Calculated properties

According to DFT-LDA, zinc- and zirconium-codoped wurtzite AlN, with 8.33% and 8.33% of cation sites occupied, respectively ((0001) film at +3% biaxial strain, one quasi-random Al40Zn4Zr4N48 cell) (remark: the same calculation in r2SCAN+rVV10 missed its lab check) has an optical permittivity perpendicular to c of 5.11 and an optical permittivity along c of 5.41.
According to rev-vdW-DF2 on r2SCAN+rVV10 geometries, the reaction Si-Si + HF → Si-F + H-Si of one molecule with one Si-Si bond in Si-rich hydrogenated amorphous silicon nitride (a-SiN:H, 13 at.% H, Si52N56H16 supercell) (at one 2.34 Å bond picked as typical, with the attacked Si bonded to 3 N and 1 Si, and the leaving Si to 3 N and 1 Si at angles of 94°, 101° and 129° to the bond) (remark: barely checked against measurements; the glass is a bond-switching model; other bonds change too; probably about 0.2 eV too low, to judge by coupled cluster on molecules; the highest of 2 saddles) has a transition-state energy (relative to the free gas and the empty glass) of 1.70 eV and an activation barrier (from the molecule's lowest state beside the bond) of 1.96 eV.
According to r2SCAN meta-GGA, the H interstitial next to the H interstitial in hexagonal lanthana (in its lowest form at each charge) (remark: the pair may not be bound; not checked against measurements) has a transition level above valence band (0/-2) of 2.94 eV, a pressure coefficient of the transition level's height above the valence band (0/-2) of 12 meV/GPa and a pressure coefficient of the transition level's depth below the conduction band (0/-2) of -10 meV/GPa.
According to r2SCAN+rVV10, a ferroelectric Pca2_1 Hf0.5Zr0.5O2(001) film sandwiched between B-terminated TiB2(0001) electrodes under short-circuit conditions (8 cation planes thick, ordered alloy, AlB2-type TiB2 strained to fit the film, abrupt single-domain model, polarization counted from cubic fluorite, planes counted from the interface that the polarization points away from) (remark: not checked against measurements) has an out-of-plane polar cation-anion offset in cation plane 2 of 0.33 Å, an out-of-plane polar cation-anion offset in cation plane 3 of 0.34 Å, an out-of-plane polar cation-anion offset in cation plane 4 of 0.35 Å, an out-of-plane polar cation-anion offset in cation plane 5 of 0.35 Å, an out-of-plane polar cation-anion offset in cation plane 6 of 0.36 Å and an out-of-plane polar cation-anion offset in cation plane 7 of 0.35 Å.
At the HSE06 on r2SCAN geometries level, an O atom (bonded to 3 In; 3.07 Å from the defect) at an O vacancy holding two H (charge 0; as two H on metals; the missing O was bonded to 4 In; nearest metals In at 1.9 Å, In at 2.4 Å, In at 2.6 Å, In at 3.5 Å and In at 3.6 Å) in amorphous oxide with a metal composition of In:Ga:Zn = 2:1:1 (remark: such values missed their lab check; a learned potential made the glass; includes a lasting rearrangement of the glass) shows a quadrupole coupling C_Q of ¹⁷O of 4.62 MHz.
At the scalar-relativistic ωB97M-V level, the F–Te pair (neutral atoms, isolated) (lowest electronic state found, relative to the separate atoms) (remark: not checked against measurements) shows an interaction energy (0.2 Å apart) of 8548.2 eV, an interaction energy (0.25 Å apart) of 5263.2 eV, an interaction energy (0.3 Å apart) of 3469.6 eV, an interaction energy (0.35 Å apart) of 2418.4 eV, an interaction energy (0.4 Å apart) of 1737.4 eV and an interaction energy (0.45 Å apart) of 1260.8 eV.
According to RPBE on rescaled rev-vdW-DF2 geometries, substitutional Sn at the Co site 0.1 Å below the Co/Si-terminated CoSi(100) surface (Sn relaxes off the site) (remark: the same calculation in rev-vdW-DF2 missed its lab check on pure metals; the clean slab may be magnetic; metastable, as the impurity lies lower away from the site) has a substitution energy (Sn taken from solid α-Sn, Co returned to ferromagnetic solid Co) of 0.39 eV.
At the r2SCAN meta-GGA level, interstitial oxygen in amorphous indium gallium zinc oxide (In:Ga:Zn = 2:3:1) (charge 0, as a peroxide ion, with O bonded to Ga at 2.06 Å, Ga at 2.24 Å, In at 2.28 Å, and O bonded to In at 2.19 Å, In at 2.45 Å) (remark: a learned potential made the glass) shows a O-O bond length of 1.480 Å, a highest harmonic wavenumber of the defect's atoms, with the host held of 848 cm-1 and a mean Bader charge of that O of -0.70 e.
At the PBE0-D3(BJ) on r2SCAN+rVV10 geometries level, one H2O molecule in OSG network (SiCOH) of composition Si27C18O45H54 with 1.5 silicon atoms per CH3 group (at one cell's bottleneck, centred 1.61 Å from the nearest atom of the undisturbed glass, closest contact H to O 2.07 Å) (remark: not checked against measurements; the glass is a bond-switching model; a lower path may be missing) shows a barrier to permeation (highest point of the easiest path through the glass, relative to the free gas) of -0.07 eV and a barrier to diffusion (highest point of the easiest path through the glass, relative to the lowest site) of 0.32 eV.
At the transition-state theory on HSE06-D3(BJ)//r2SCAN+rVV10 level, the reaction O-H* + HfCpCl3 → O-Hf(C5H5)Cl2* + HCl (HfCpCl3 = trichloro(cyclopentadienyl)hafnium) at a full inhibitor layer of bis(dimethylamino)dimethylsilane (bound by SiMe2(NMe2)2 + H* → SiC4H12N* + C2H7N; 1.7 per nm²), less one molecule per cell, on amorphous HfO2 with 6.7 OH per nm² (1.19 nm² cell, gas at 10 Pa) (remark: not checked against measurements; from a constrained structure, not a true saddle; one patch of a glass that a learned potential made; with estimated vibrations) shows a log10 of the rate constant of the reaction from the adsorbed state in s⁻¹ (250 °C) of 7.9.
According to RPBE//rev-vdW-DF2, the elementary step Si2H6* → SiH3SiH2* + H* on O-covered Ru(0001) with 5.9 preadsorbed O atoms per nm² (1.02 nm² cell) (remark: an adsorbate has partly split) has a reverse activation barrier from the separately adsorbed products of 0.04 eV.
At the optB88-vdW//r2SCAN+rVV10 level, the reaction O-[C4H12NSi]* + MoCp2H2 → O-MoH(C5H5)2* + [C4H12NSi]H (MoCp2H2 = bis(cyclopentadienyl)dihydridomolybdenum) at a full inhibitor layer of bis(dimethylamino)dimethylsilane (bound by SiMe2(NMe2)2 + H* → SiC4H12N* + C2H7N; 2.1 per nm²), less one molecule per cell, on amorphous SiO2 with 4.1 OH/nm² (1.45 nm² cell) (remark: not checked against measurements; one patch of a glass that a learned potential made; the reference layer relaxed to a lower form; the slab has a lower form) shows a reaction energy (from the separated reactants to the adsorbed products) of 0.33 eV and a reaction energy (from the separated reactants to the separated products) of 1.26 eV.
At the r2SCAN meta-GGA level, an O atom (neighbours Zn at 1.94 Å (which has 4 O), In at 2.16 Å (6 O), In at 2.21 Å (4 O), In at 2.22 Å (5 O); 2.89 Å from the defect) at an O vacancy holding two H (charge +1; as H2; the missing O was bonded to 2 In and 2 Zn; nearest metals In at 2.1 Å, Zn at 2.3 Å, In at 2.6 Å, Zn at 3.0 Å and Ga at 3.4 Å) in amorphous In-Ga-Zn oxide (In:Ga:Zn = 1:1:2) (remark: a learned potential made the glass; it may ionize in a larger cell; this form is never the stable one in HSE06) shows a net s spin on the atom (in its PAW sphere) of 0.010 electrons and a net p spin on the atom (in its PAW sphere) of 0.043 electrons.
According to CCSD(T)//ωB97X-D3(BJ), gaseous RhH (name: rhodium monohydride) (remark: not checked against measurements) has a vertical ionization energy of 8.40 eV and an adiabatic ionization energy of 8.39 eV.
According to DFT (PBEsol), the step along [010] on the Al-ended (100) surface of RuAl (ruthenium aluminide) (#221) (unreconstructed, one layer high, from the vicinal (501) surface with terraces 14.9 Å wide, lowest-energy edge termination in PBEsol at midway chemical potentials, whose least coordinated atom is Al with 6 neighbours, with 0.5 more Al atoms per period than the crystal and its terraces would have) (remark: the same calculation in r2SCAN+rVV10 missed its lab check) has a step formation energy per period (chemical potentials midway between the pure elements' limits) of 946 meV, a step formation energy per length (chemical potentials midway between the pure elements' limits) of 317.8 meV/Å, a step formation energy per period (Ru-rich, at pure Ru's chemical potential) of 1254 meV and a step formation energy per period (Al-rich, at pure Al's chemical potential) of 639 meV.
At the scalar-relativistic LDA level, an isolated pair of neutral Cs and Lu atoms (lowest electronic state found, head-on collision, by centre-of-mass energy) (remark: not checked against measurements) shows a distance of closest approach (at 1000 eV) of 0.743 Å and a distance of closest approach (at 3000 eV) of 0.549 Å.
According to r2SCAN meta-GGA, N replacing O next to an In vacancy in InGaZnO4 (IGZO) (#10) (Ga and Zn ordered in rows, charge +4, C1 symmetry, local vibrational mode: the 3rd highest of 5, mainly a stretch of O-N) (remark: its lab check passed, but had no case like this; the structure may be metastable in r2SCAN) has a harmonic wavenumber of 1027 cm-1 and a harmonic wavenumber (¹⁵N in place of ¹⁴N at the defect's N) of 1021 cm-1.
According to r2SCAN meta-GGA, an O atom (of a hydroxyl; neighbours In at 2.13 Å (which has 6 O), In at 2.15 Å (4 O), In at 2.31 Å (5 O); H at 0.992 Å; 0.99 Å from the defect) at interstitial H (charge -1; as a hydroxyl; nearest metals Ga at 2.4 Å, In at 2.4 Å, In at 2.7 Å, Ga at 2.9 Å and In at 2.9 Å) in amorphous In-Ga-Zn oxide (In:Ga:Zn = 5:1:3) (remark: not checked against measurements; a learned potential made the glass; the structure isn't a minimum in HSE06; metals trap two of the electrons, and in HSE06 such forms are almost never as stable as charge +1; includes a lasting rearrangement of the glass; without the cell's charged background, about 0.2 eV higher per unit of positive charge; with the core hole its sign may differ) has an initial-state O 1s binding-energy shift (relative to its element's mean in the defect-free film) of 0.93 eV and an initial-state O 1s binding-energy shift (relative to the same atom without the defect) of 1.53 eV.
According to RPBE ΔSCF on r2SCAN+rVV10 geometries, an As atom (bonded to 3 Rh of the surface) of reacted AsH3 (split into As (on Rh) and 3 × H (on Rh)) on bare Rh(111) (coverage 1.01 per nm²) (remark: its lab check passed, but had no case like this; its calibration, in a metal, may not carry over; other products may be lower) has a core-level As 3d5/2 binding energy (from the Fermi level, calibrated to one measured line) of 40.60 eV.
At the RPBE//rev-vdW-DF2 level, the elementary step CHCCHCHCC* + * → CCCHCHCC* + H* on Mo(111) shows an activation barrier from the adsorbed reactant of 0.55 eV.
According to r2SCAN+rVV10, trisilylamine adsorbed on bare monoclinic ZrO2(-111) (coverage 0.75 per nm², intact) (remark: at best metastable, as a reacted form is lower in r2SCAN+rVV10) has a shortest bond from adsorbate N to surface Zr of 2.37 Å, a shortest bond from adsorbate H to surface Zr of 2.16 Å, a shortest bond from adsorbate Si to surface O of 1.72 Å, a largest change in Si-N bond length on adsorption of 0.200 Å and a largest change in Si-H bond length on adsorption of 0.097 Å.
At the HSE06 on r2SCAN geometries level, an O atom (bonded to 4 Zn; 3.16 Å from the defect) at an O vacancy (charge 0; the missing O was bonded to 1 Ga and 3 Zn; nearest metals Ga at 1.6 Å, Zn at 1.6 Å, Zn at 1.9 Å, Zn at 2.5 Å and Zn at 3.3 Å) in amorphous In-Ga-Zn oxide (In:Ga:Zn = 1:3:6) (remark: such values missed their lab check; a learned potential made the glass) shows a quadrupole coupling C_Q of ¹⁷O of 2.26 MHz.
According to rev-vdW-DF2//r2SCAN+rVV10, the reaction Hf(acac)3* + F* → Hf vacancy + HfF(acac)3(g) at a top Hf atom (originally bonded to 6 F) on HfF4(100) (1.52 nm² cell) (remark: not checked against measurements; a state may be metastable) has a desorption energy of the etch product of 2.92 eV.
At the harmonic transition-state theory on RPBE//rev-vdW-DF2 level, the reaction CH3* → CH2* + H* on Mo/N-terminated β-Mo2N(001) shows a log10 of the forward rate constant in s⁻¹ (200 °C) of 6.2, a log10 of the forward rate constant in s⁻¹ (300 °C) of 7.4, a log10 of the forward rate constant in s⁻¹ (400 °C) of 8.3 and a log10 of the backward rate constant in s⁻¹ (300 °C, per site at unit coverages) of 5.8.